{"compound": "amorphous InGaZnO₄", "system": "In atom (with a share of the trapped electrons; neighbours O at 2.06, 2.22, 2.23, 2.29 and 2.53 Å; nearest metal In at 2.82 Å; 2.01 Å from the defect) at an O vacancy (charge 0; the missing O was bonded to 3 In and 1 Ga; nearest metals In at 1.9 Å, In at 2.0 Å, In at 2.5 Å, Ga at 2.5 Å and Ga at 2.9 Å)", "method": "DFT (r2SCAN)", "remark": "not checked against measurements; a learned potential made the glass; with the core hole its sign may differ", "initial-state In 1s binding-energy shift (relative to its element's mean in the defect-free film) [eV]": 0.37, "initial-state In 1s binding-energy shift (relative to the same atom without the defect) [eV]": 0.26}